Simulation summary

## an isolated pair of neutral He and Ir atoms, lowest electronic state found, spin-unrestricted
scalar-relativistic r2SCAN results
number of spin-up minus spin-down electrons with the atoms 2.6 Å apart: 3
number of spin-up minus spin-down electrons with the atoms 2.8 Å apart: 3

## clean W(110) surface, surface W atom (bonded to 10 W, and to C of the adsorbate; level with the adsorbate-free surface's top heavy atom) beside intact adsorbed CO2, adsorbed at an areal density of 0.88/nm²
r2SCAN+rVV10 results
remark: at best metastable, as a reacted form is lower
shortest W-W bond distance: 2.68 Å
longest W–W bond length: 3.36 Å
W–C bond length to the adsorbate: 2.10 Å

## amorphous In-Ga-Zn oxide (In:Ga:Zn = 1:2:1), O atom (bonded to 1 In and 3 Zn; 2.67 Å from the defect) at interstitial H (charge -1; as H on metal; nearest metals Ga at 1.7 Å, In at 2.1 Å, In at 2.4 Å, Zn at 2.8 Å and In at 3.0 Å)
LAK on r2SCAN geometries results
remark: such values missed their lab check; a learned potential made the glass; usually not the lowest form at this charge; includes a lasting rearrangement of the glass
oxygen-17 quadrupolar coupling C_Q: 1.49 MHz

## diamond cubic Si in Fd3̄m, N–N complex (N_Si–Nᵢ), in the q = 0 charge state
r2SCAN meta-GGA results
remark: such values missed their lab check; one k-point can split like atoms by about 0.3 eV; the frozen core may make Si's shifts 10 to 20% too large
Si 2p initial-state CLS (binding-energy scale, perfect-crystal reference) of one atom at a distance of 0.7 Å from the defect centre: 1.21 eV
initial-state chemical shift of the Si 2p binding energy with respect to the defect-free host, averaged over 2 atoms located 2.6 Å from the center of the defect: 0.86 eV
initial-state chemical shift of the Si 2p binding energy with respect to the defect-free host, averaged over 2 atoms located 2.9 Å from the center of the defect: 0.60 eV
initial-state chemical shift of the Si 2p binding energy with respect to the defect-free host, averaged over 2 atoms located 3.0 Å from the center of the defect: 0.12 eV
initial-state chemical shift of the Si 2p binding energy with respect to the defect-free host, averaged over 2 atoms located 3.7 Å from the center of the defect: 0.24 eV
initial-state chemical shift of the Si 2p binding energy with respect to the defect-free host, averaged over 2 atoms located 3.8 Å from the center of the defect: -0.11 eV

## reaction ZrF(OH)(g) → Zr(OH)(g) + F(g)
ωB97M-V//ωB97X-D3(BJ) results
remark: not checked against measurements; a ground state's spin is unsure
energy required to break the bond at T = 0 K: 6.57 eV

## Mn on W's site beside an adatom of H in free-standing monolayer 2H-WSe2
r2SCAN+rVV10 results
remark: the same atoms are lower as another defect; such values missed their lab check
(0/1+) charge transition level above the VBM: 0.29 eV
(0/1+) charge transition level below the CBM: 1.41 eV
ε(+1/0) − E_vac: -5.05 eV
(1−/0) charge transition level above the VBM: 1.15 eV
(1−/0) charge transition level below the CBM: 0.55 eV
ε(0/-1) − E_vac: -4.19 eV

## the gas-phase reaction SbH3 → SbH2 + H
a collision-limit estimate on CCSD(T)//PBE0-D3(BJ) results
remark: not checked against measurements
upper bound on log10(k∞/s⁻¹) at 200 °C: -13.9
upper bound on log10(k∞/s⁻¹) at 300 °C: -8.5
upper bound on log10(k∞/s⁻¹) at 400 °C: -4.8

## 180° wall between polar domains on the (101̄0) plane of wurtzite Al₀.₆₆₇Lu₀.₃₃₃N, IDB* zigzag inversion boundary, a single random decoration of 216 lattice sites
PBEsol on r2SCAN+rVV10 geometries results
remark: not checked against measurements
DW energy: 151 mJ/m²
mean energy barrier for one-step propagation of a planar domain wall: 337 mJ/m²

## Si–Ge bond cleavage in SiH₂(GeH₃)-GeH₃ (a cluster model of SiGe) by F⁻ in aqueous solution, plus 3 explicit H2O, etchant conc. 1 M, proceeding associatively
DLPNO-CCSD(T)/CBS//B3LYP-D4 plus ωB97M-V/SMD solvation results
remark: this method missed its lab check
Gibbs free energy of the product complex relative to the separated reactants at 25 °C: -6.2 kJ mol⁻¹

## amorphous SiO₂ capped with amorphous HfO₂, O atom (bonded to 1 Si at 1.63 Å and 2 Hf at 2.13 to 2.20 Å; 4.6 Å from the defect's centre; 1.0 Å into the amorphous HfO2 from the interface) at an O vacancy (charge -1; spin moment 1 μB; 3.1 Å into the amorphous SiO2 from the interface) in a stack
PBEsol ΔSCF on HSE06 geometries results
remark: atoms' shifts narrowly missed their lab check; one small model of the interface
initial-state O 1s binding energy shift relative to the same atom in the defect-free structure: -0.29 eV
core-hole screening contribution to the O 1s shift with respect to the same atom in the absence of the defect: -0.02 eV

## gas-phase dissociation InCl(OEt) → In(OEt) + Cl
B2GP-PLYP-D3(BJ)//ωB97X-D3(BJ) results
remark: not checked against measurements
energy required to break the bond at T = 0 K: 1.94 eV

## gas-phase dissociative ionization e⁻ + SiH3(OiPr) → SiH3 + OiPr⁺ (rearranged) + 2 e⁻
CCSD(T)//ωB97X-D3(BJ) results
remark: not checked against measurements
thermochemical onset at 0 K: 10.46 eV

## bare Al(111), Mo atom (in Cl3Mo; bonded to 3 Cl, and to 7 Al of the surface) of the adsorbed product of the step MoCl4* → MoCl3* + Cl* (earlier: MoCl5 dissociates at its bond to Cl), coverage 0.91 per nm²
r2SCAN ΔSCF on r2SCAN+rVV10 geometries results
remark: its lab check passed, but had no case like this; its calibration, in a metal, may not carry over; the product may have lower forms; less sure for a transition metal in a compound
binding energy of the Mo 3d5/2 photoemission line (zero at the Fermi level, calibrated using one measured line): 227.35 eV

## Al₃Lu in Pm3̄m
r2SCAN meta-GGA results
remark: not checked against measurements
E_f(Schottky) per formula unit, defects at infinite separation: 5.25 eV
antisite defect pair formation energy in the dilute limit, without binding energy: 3.98 eV
Al Frenkel defect formation energy per pair, non-interacting limit: 3.33 eV
Lu Frenkel defect formation energy per pair, non-interacting limit: 5.12 eV

## 3C-SiC in F-43m, interstitial H, charge -1, no free-carrier scattering, 1e20 defects/cm³, 300 K, relaxation-time approximation
r2SCAN + T-matrix and Boltzmann transport results
remark: this method missed its lab check on dopants that give free carriers; the defect's scattering is probably a little low; may not be converged in the phonon mesh
phonon frequency at 50% thermal conductivity accumulation: 3.8 THz
phonon mean-free-path threshold below which 50% of heat conduction occurs: 1100 nm

## orthorhombic HfO₂ (Pca21, No. 29) with 12.5% of its cations replaced by Al, one (001) cation plane being filled before the adjacent one is started, and 3.12% of its O sites left vacant to balance the charge, mechanically free Hf₂₈Al₄O₆₂ cell, single-domain switching, spacer layers turning polar and polar layers nonpolar
HSE06 on r2SCAN+rVV10 geometries results
calculated band gap (at the transition state): 5.66 eV

## gaseous SiMe2(OMe), name: methoxodimethylsilicon
ωB97M-V//ωB97X-D3(BJ) results
r_rms (ionized orbital, vertical ionization): 1.7 Å

## gas-phase dissociation MgCp(SH) → Mg(SH) + Cp
PBE0-D3(BJ)//ωB97X-D3(BJ) results
remark: not checked against measurements
energy required to break the bond at T = 0 K: 3.45 eV

## gas-phase reaction cyclo[CH(SiH3)CHCHCHCH] → CpH + SiH2
ωB97M(2)//PBE0-D3(BJ) results
remark: not checked against measurements
enthalpy change for the reaction at 298 K: 245.1 kJ mol⁻¹

## hydrogen interstitial (H_i) in a-In-Ga-Zn-O with In:Ga:Zn = 3:1:2
DD-PBE0 results
remark: a learned potential made the glass; not checked against measurements
SD over samples of ε(+1/-1) (most stable site for each charge, hydride only at q = -1): 0.08 eV

## Br_Rh substitutional defect 0.5 Å beneath the Si-terminated MnP-type RhSi(011) surface, off-site relaxation of Br, indices for a cell with b < a < c
rev-vdW-DF2 results
remark: this method missed its lab check on pure metals; metastable, as the impurity lies lower away from the site
substitutional formation energy E_f (μ_Br from gaseous HBr minus 1/2 H₂, μ_Rh from bulk solid Rh): 0.74 eV

## the aqueous reaction CH3C(O)OOH + GeHF(GeH3)2 → CH3COOH + GeF(OH)(GeH3)2, undissociated molecules at 1 mol/L in pure water, no explicit solvent
DLPNO-CCSD(T)/CBS//B3LYP-D4 plus ωB97M-V/SMD solvation results
remark: checked against only a few measurements
Gibbs free energy change for the reaction at 25 °C: -386.2 kJ mol⁻¹

## clean Rh(111) surface, Co atom (in C6H5CoO; bonded to 6 C, and to 2 Rh of the surface) of the adsorbed product of the step CoCp(CO)2 → Co(C5H5)(CO)* + CO*, adsorbed at an areal density of 1.01/nm²
r2SCAN ΔSCF on r2SCAN+rVV10 geometries results
remark: its lab check passed, but had no case like this; its calibration, in a metal, may not carry over; the product may have lower forms; less sure for a transition metal in a compound
binding energy of the Co 2p3/2 photoemission line (zero at the Fermi level, calibrated using one measured line): 778.72 eV

## gaseous Si(NMe2)2(OiPr), name: bis(dimethylamido)(isopropoxo)silicon
ωB97M-V without VV10//ωB97X-D3(BJ) results
remark: not checked against measurements
isotropic static electronic polarizability: 21.2 Å^3